Calculated properties

Formula	Theory	Remark	Adsorption Gibbs free energy ΔG_ads(T, p) at T = 200 °C and p = 10 Pa, harmonic approximation [eV]	Adsorption Gibbs free energy ΔG_ads(T, p) at T = 300 °C and p = 10 Pa, harmonic approximation [eV]	Adsorption Gibbs free energy ΔG_ads(T, p) at T = 400 °C and p = 10 Pa, harmonic approximation [eV]
CH2CHCHCO on the (0001) surface of ruthenium	RPBE//rev-vdW-DF2	the same calculation in rev-vdW-DF2 missed its lab check on binding energies	-0.29	0.02	0.32
SiCl3F adsorbate on NbSi2(10-12), Si-terminated	optB88-vdW//rev-vdW-DF2	the same calculation in rev-vdW-DF2 missed its lab check on binding energies	0.71	0.95	1.18
MoOI adsorbed on Si-terminated hexagonal MoSi2(10-11)	rev-vdW-DF2	this method missed its lab check on binding energies	-4.16	-3.85	-3.54
SiHBr3 adsorbed on Si/Ti-terminated C54-TiSi2(131) (axes a < b < c)	optB88-vdW//rev-vdW-DF2	the same calculation in rev-vdW-DF2 missed its lab check on binding energies; some starts fell apart, so it may be short-lived	-0.04	0.21	0.46
SiClI3 adsorbed on Si-terminated CoSi2(111)	optB88-vdW//rev-vdW-DF2	the same calculation in rev-vdW-DF2 missed its lab check on binding energies	0.54	0.81	1.07
CH3CH2CH2CH3* on Co/Si-terminated CoSi(100)	rev-vdW-DF2	this method missed its lab check on binding energies	0.57	0.80	1.03
RuO4 adsorbed on Al-terminated RuAl(100)	rev-vdW-DF2	this method missed its lab check on binding energies; the surface itself rearranges	-6.47	-6.18	-5.90
AlH(CH3)2 adsorbed on Al/Ir-terminated IrAl(110)	rev-vdW-DF2	this method missed its lab check on binding energies; a bond is so stretched that an adsorbate may be little more than its pieces	-1.57	-1.31	-1.06
MoF5 adsorbed on Si-terminated Mo5Si3(110)	RPBE//rev-vdW-DF2	the same calculation in rev-vdW-DF2 missed its lab check on binding energies; some starts fell apart, so it may be short-lived	0.34	0.65	0.95
CH3CH2I on the (111) surface of iridium	optB88-vdW//rev-vdW-DF2	the same calculation in rev-vdW-DF2 missed its lab check on binding energies	0.09	0.33	0.58
c-CH2CH2CH2CH2CH2/Mo(321)	rev-vdW-DF2	this method missed its lab check on binding energies	0.59	0.84	1.09
SiH3OCH(CH2N(CH3)2)(CH3)(ads) on Cu(111)	r²SCAN+rVV10//rev-vdW-DF2	the same calculation in rev-vdW-DF2 missed its lab check on binding energies; some starts fell apart, so it may be short-lived	0.44	0.69	0.94